Calculated properties

| Crystal | System | Functional | Remark | Result |
|---|---|---|---|---|
| hydrogen loss from adsorbed CH2NH (CH2NH* → CH2N* + H*) on the Ni/Si-terminated NiSi(010) slab with bulk axes b < a < c | - | RPBE//rev-vdW-DF2 | - | activation energy from the adsorbed reactant 1.75 eV; apparent activation energy relative to the gas-phase reactant 0.04 eV |
| dissociation of adsorbed MoO2Br2 into adsorbed MoOBr2 and O on Mo(111) | - | RPBE//rev-vdW-DF2 | it probably has a faster way to split | activation energy from the adsorbed reactant 0.58 eV; apparent activation energy relative to the gas-phase reactant -3.94 eV |
| CHNH2* → NH2* + CH* on Ni(111) | - | optB88-vdW//rev-vdW-DF2 | the same calculation in rev-vdW-DF2 missed its lab check | activation energy from the adsorbed reactant 0.81 eV |
| reaction Rh(acac)(CO)2* → Rh(acac)(CO)* + CO* on Rh(111) precovered with 3.8 NH per nm² | 1.57 nm² cell, acac: acetylacetonate | RPBE//rev-vdW-DF2 | - | activation energy from the adsorbed reactant 0.37 eV; apparent activation energy relative to the gas-phase reactant 0.13 eV; transition-state energy relative to that on the clean surface, both referenced to the gas phase 0.57 eV |
| CH3NH2* → CH3* + NH2* on Ru(0001) | - | optB88-vdW//rev-vdW-DF2 | the same calculation in rev-vdW-DF2 missed its lab check | activation energy from the adsorbed reactant 2.02 eV; apparent activation energy relative to the gas-phase reactant 0.64 eV |
| cyclo[CH(SiI)CHCHCHCH]* ⟶ (Cp)* + SiI* on NiSi2(111) with Si termination | - | RPBE//rev-vdW-DF2 | - | activation energy from the adsorbed reactant 0.28 eV |
| reaction Co(iPr-dad)2* → Co(iPr-dad)* + iPr-dad* on Si-terminated CoSi2(111) | iPr-dad: 1,4-diisopropyl-1,4-diazabutadiene | rev-vdW-DF2 | this method missed its lab check; DFT didn't follow the whole path | activation energy from the adsorbed reactant 0.62 eV; apparent activation energy relative to the gas-phase reactant -0.88 eV |
| SiI2OH* → SiI2* + OH* on Si-terminated tetragonal MoSi2(112) | - | rev-vdW-DF2 | this method missed its lab check; the saddle is mainly another motion than the bond's breaking | activation energy from the adsorbed reactant 0.16 eV |
| cleavage of adsorbed TaNCl into adsorbed TaCl and one N adatom on the N-terminated (10-11) face of epsilon-TaN | - | RPBE//rev-vdW-DF2 | the saddle has no imaginary mode on a rigid slab | activation energy from the adsorbed reactant 1.36 eV |
| elementary step CH3C(C)N* + * → CH2C(C)N* + H* on Al3Ta(110) with Al termination | - | RPBE//rev-vdW-DF2 | - | activation energy from the adsorbed reactant 1.63 eV |
| the reaction Ti(HI)(NH)* → Ti(NH)* + HI* on N/Ti-terminated TiN(100) | - | r²SCAN+rVV10//rev-vdW-DF2 | the same calculation in rev-vdW-DF2 missed its lab check; the top lies below the separated reactants or products | activation energy from the adsorbed reactant 0.48 eV |
| the reaction SiH2CH3* → CH3* + SiH2* on Si-terminated TiSi(210) (axes b < c < a) | - | r²SCAN+rVV10//rev-vdW-DF2 | the same calculation in rev-vdW-DF2 missed its lab check | activation energy from the adsorbed reactant 1.44 eV |